With HSE06, we obtain for tetragonal TaMnRu2 in P4/mmm, #123 a lowest optical-branch frequency at the BZ center (negative for an imaginary mode) of 130.9 cm^-1.